Simulation summary

an extra nickel atom in fluorosilicate glass (SiOF) with F content of 7% (net charge 0, mean of per-cell minimum-energy sites) was studied in r2SCAN (remark: the glass is a bond-switching model), where its Bader charge of Ni equals 0.15 e and its net spin magnetization equals 0.0 Bohr magnetons. Within r2SCAN, diffusion of interstitial nickel in Ti$_2$CN [I4$_1$/amd] (atomically ordered alloy) is found to have a Bader atomic charge of nickel in the transition-state configuration of 0.09 e, a magnetic moment of Ni at the transition state of 0 Bohr magnetons, a transition-state relaxation volume of 17.1 Å3, a d$_{min}$(Ni-N) at the TS of 1.76 angstrom, a d$_{min}$(Ni-C) at the TS of 1.82 angstrom and a d$_{min}$(Ni-Ti) at the TS of 1.94 angstrom. Within r2SCAN, an extra Ni atom in amorphous GeO2 (charge +3, mean over cells' lowest sites) (remark: a learned potential made the glass; charge or spin leaves the guest in some cells; an electronic state is unsure) is found to have a Bader charge of Ni of 1.41 e and a net spin magnetization of 1 Bohr magnetons. Within r2SCAN, Ni_i in a-SiOCN:H (11% H) (q = 0 e, averaged over the simulation cells) (remark: the glass is a bond-switching model) is found to have a Bader charge of Ni at the transition state of migration of 0.19 e, a N↑ − N↓ at the saddle point of migration of 0.0 Bohr magnetons, a d$_{NN}$(Ni) at the migration transition state of 1.77 angstrom and an E$_{strain}$ of the glass (transition state of migration) of 1.07 eV.